Calculated properties

Q: What does PBEsol give for Cd substituting for In in ScCu2InO4 (P-3m1) (under -1% of biaxial strain in the (0001) plane, 1 in 4)?
A: The a-axis length is 3.220 Å, the unit cell dimension c is 11.51 Å, the average nearest-neighbor distance at the 6-coordinate dopant site is 2.250 Å and the relative change in volume per atom is 0.252 %.

Task: estimate the PBE result for the (111) surface of NiSi2 (Fm-3m) (9.3 Å film).
Answer: average DOS within approximately ±0.2 eV of the Fermi level 0.341 states/eV per atom